Calculated properties

When Ge on Si's site next to S on C's site in 4H-SiC (P63mc) (on the hexagonal site of C and the hexagonal site of Si, net spin 0 μB at charge +2 and 1 μB at charge +1) is calculated with HISS (remark: the pair isn't bound at some charges; such barriers missed their lab check, and real ones can be far lower), the E<sub>b</sub>,p (classical, CC diagram, q = +1 before capture) is 1.82 eV.

We ran HSE06 on iron incorporated on the hafnium sublattice (FeHf) in HfZrO<sub>4</sub> (Pc) (total magnetization (μB): 4 for q = +2, 5 for q = +1, metastable minimum for q = +2) (remark: the same atoms are lower as another defect; may be a broken-symmetry spin state; the spin is unsure; the host also self-traps holes; such barriers missed their lab check, and real ones can be far lower) and found that its E<sub>b</sub>,p (classical, CC diagram, q = +1 before capture) is 0.12 eV.